Simulation summary

According to rMS-RPBEl, TiNb₂S₂Se₄ (space group #156) (remark: doubtful: it includes the strain energy of another functional's geometry) has a formation energy from the elements of -0.88 eV per atom.

At the PET-OMat-S (machine-learned potential) level, Ti₃Rh₆Fe₂Ni (space group #12) shows a formation energy from the elements of -0.52 eV per atom.

According to GGA-PBEsol, Mn4Rh4Ir3PtSi4 (space group P-43m) has a formation energy from the elements of -0.46 eV per atom.

According to LAK, In₃BiTe₂ (space group #139) has a formation energy from the elements of -0.25 eV per atom.

According to MACE-MPA-0 (machine-learned potential), NbTiPt₆ (space group #123) has a formation energy from the elements of -0.69 eV per atom.

According to GGA-PBEsol, BaAl2GeO6 (space group R-3) has a formation energy from the elements of -2.75 eV per atom.

At the SevenNet-l3i5 (machine-learned potential) level, LaAu₆Si₂ (space group #123) shows a formation energy from the elements of -0.36 eV per atom.

According to MACE-MPA-0 (machine-learned potential), Sc₃CoGa₃Ge₂ (space group #189) has a formation energy from the elements of -0.68 eV per atom.

According to mBEEF, TaAsSe (space group #129) has a formation energy from the elements of -0.13 eV per atom.

At the RPA@r²SCAN level, NbB (space group Pnma) shows a formation energy from the elements of -0.83 eV per atom.

At the LDA level, Au4InGaAl2S8 (space group Amm2) (remark: doubtful: it includes the strain energy of another functional's geometry) shows a formation energy from the elements of -0.51 eV per atom.

At the WC level, CoAu₂Pd (space group #123) (remark: doubtful: it includes the strain energy of another functional's geometry) shows a formation energy from the elements of 0.10 eV per atom.

At the LDA level, Pt₇Al₃ (space group #12) (remark: doubtful: it includes the strain energy of another functional's geometry) shows a formation energy from the elements of -0.79 eV per atom.

According to RPA@r²SCAN, SrNiTeO₆ (space group #149) has a formation energy from the elements of -1.62 eV per atom.

At the GGA-PBEsol level, CoNi3 (space group I4/mmm) shows a formation energy from the elements of 0.01 eV per atom.

According to GGA-PBEsol, Mg₂Pb₅Se₂Te₅ (space group #160) has a formation energy from the elements of -0.38 eV per atom.

At the r²SCAN level, Mo₄IrRhCo₂ (space group #123) shows a formation energy from the elements of -0.03 eV per atom.

At the HSE level, Li2HgSiSe4 (space group Ama2) shows a formation energy from the elements of -0.83 eV per atom.

According to MACE-MPA-0 (machine-learned potential), HfSnS₄ (space group #12) (remark: doubtful: it includes the strain energy of another functional's geometry) has a formation energy from the elements of -0.93 eV per atom.

According to MS2, LaGeNbO₆ (space group #163) (remark: doubtful: it includes the strain energy of another functional's geometry) has a formation energy from the elements of -2.67 eV per atom.

According to LDA, AlInS₃ (space group #160) has a formation energy from the elements of -0.88 eV per atom.

At the BEEF-vdW level, Hf5ZrS2 (space group C2) (remark: doubtful: it includes the strain energy of another functional's geometry) shows a formation energy from the elements of -0.61 eV per atom.

At the HSE level, TaRhCu2Ni2 (space group Imm2) shows a formation energy from the elements of -0.14 eV per atom.

According to r²SCAN, ordered LaAs₀.₈P₀.₂ (space group #166) has a formation energy from the elements of -1.85 eV per atom.